Computed values

| formula | symmetry | case | theory | remark | result |
|---|---|---|---|---|---|
| PtIn$_{6}$Ge$_{2}$O$_{9}$ | Fm-3m, #225 | vacant Ge site | r2SCAN with HSE06 band edges | further charges may be stable | unpaired electrons (charge +2) 0.00; unpaired electrons (charge 0) 0.00; unpaired electrons (charge -3) 1; unpaired electrons (charge -4) 0.00 |
| c-boron nitride | - | Mg–S complex (Mg$_{\mathrm{B}}$–S$_{\mathrm{N}}$) | r2SCAN | - | binding energy (positive if they attract) (Mg_B(0) + S_N(+1) → Mg_B–S_N(+1)) -0.22 eV; binding energy (positive if they attract) (Mg_B(-1) + S_N(+1) → Mg_B–S_N(0)) 0.11 eV |
| Zr$_{5}$CN$_{4}$ (10-11) | R-3m, #166 | terminated by a half layer of Zr over N, Zr, N, Zr and C | r2SCAN | - | work function 3.53 eV |
| smithsonite (zinc(II) carbonate) | R-3c, #167 | (10-17) face, terminated by a half layer of ZnO$_{2}$ over CO and ZnO$_{2}$ | r2SCAN | - | surface energy 0.63 J/m2 |